First-principles data

crystal & space group & case & method & remark & result \\
\hline
AlB2-type MgB$_2$ & - & holes & HSE06 + spin-orbit coupling & - & (S²σ/τ)_max at T = 300 K 0.81 ×10¹⁰ W/(m K² s); (S²σ/τ)_max at T = 600 K 3.1 ×10¹⁰ W/(m K² s); (S²σ/τ)_max at T = 900 K 6.6 ×10¹⁰ W/(m K² s) \\
WP$_2$ & Cmc2$_1$ & holes & r2SCAN + spin-orbit coupling & The undoped crystal's own electrons and holes change the coefficient by 10 μV/K or more up to 10²¹ per cm³ at 300 K, up to 10²¹ at 600 K and up to 10²¹ at 900 K, and the second set's often at heavier doping and lower temperature too. Those values hang on the overlap, and on giving electrons and holes the same relaxation time. r2SCAN can close a real gap. HSE06 gives these bands no gap & (S²σ/τ)_max at T = 300 K 0.031 ×10¹⁰ W/(m K² s); (S²σ/τ)_max at T = 600 K 0.054 ×10¹⁰ W/(m K² s); (S²σ/τ)_max at T = 900 K 0.15 ×10¹⁰ W/(m K² s) \\
NdN & Fm-3m & holes & r2SCAN + spin-orbit coupling & The undoped crystal's own electrons and holes change the coefficient by 10 μV/K or more up to 10¹⁹ per cm³ at 300 K, up to 10²⁰ at 600 K and up to 10²⁰ at 900 K, and the second set's often at heavier doping and lower temperature too. Those values, of which some even have their sign reversed, hang on the gap, and on giving electrons and holes the same relaxation time. r2SCAN usually makes a gap too narrow. In the DFT code and without spin-orbit coupling, HSE06 gives these bands a gap of 0.58 eV & maximum S²σ/τ at 300 K for abs(S) ≥ 100 μV/K 27 ×10¹⁰ W/(m K² s) \\
BaPdTe & I4$_1$md & electrons & r2SCAN + spin-orbit coupling & The undoped crystal's own electrons and holes change the coefficient by 10 μV/K or more up to 10¹⁸ per cm³ at 600 K and up to 10¹⁹ at 900 K, and the second set's often at heavier doping and lower temperature too. Those values, of which some even have their sign reversed, hang on the gap, and on giving electrons and holes the same relaxation time. r2SCAN usually makes a gap too narrow. HSE06 gives these bands a gap of 1.08 eV & (S²σ/τ)_max at T = 300 K 29 ×10¹⁰ W/(m K² s); (S²σ/τ)_max at T = 600 K 63 ×10¹⁰ W/(m K² s); (S²σ/τ)_max at T = 900 K 84 ×10¹⁰ W/(m K² s) \\
SrAg$_2$GeSe$_4$ & I222 & electrons & HSE06 + spin-orbit coupling & - & (S²σ/τ)_max at T = 300 K 11 ×10¹⁰ W/(m K² s); (S²σ/τ)_max at T = 600 K 26 ×10¹⁰ W/(m K² s); (S²σ/τ)_max at T = 900 K 39 ×10¹⁰ W/(m K² s) \\
SrAl4Sb2O12 & I4/m & holes & r2SCAN + spin-orbit coupling & - & (S²σ/τ)_max at T = 300 K 5.3 ×10¹⁰ W/(m K² s); (S²σ/τ)_max at T = 600 K 10 ×10¹⁰ W/(m K² s); (S²σ/τ)_max at T = 900 K 13 ×10¹⁰ W/(m K² s) \\
ZnGaAlTe$_3$Se & P1 & electrons & HSE06 + spin-orbit coupling & - & (S²σ/τ)_max at T = 300 K 5.3 ×10¹⁰ W/(m K² s); (S²σ/τ)_max at T = 600 K 19 ×10¹⁰ W/(m K² s); (S²σ/τ)_max at T = 900 K 40 ×10¹⁰ W/(m K² s) \\
NaSn$_2$(PO$_4$)$_3$ & R-3 & holes & HSE06 + spin-orbit coupling & The holes are so heavy that they may hop rather than move in bands, which the calculation assumes & (S²σ/τ)_max at T = 300 K 4.5 ×10¹⁰ W/(m K² s); (S²σ/τ)_max at T = 600 K 5.2 ×10¹⁰ W/(m K² s); (S²σ/τ)_max at T = 900 K 5.6 ×10¹⁰ W/(m K² s) \\